Formula  Space group  System  Theory  Density of states at the Fermi level [states/eV per atom]  avg. Fermi velocity vF [10⁵ m/s]
rocksalt titanium mononitride  -  at 9 GPa  DFT-LDA  0.381  7.719
CoB  Cmcm  -  DFT-LDA  0.316  3.452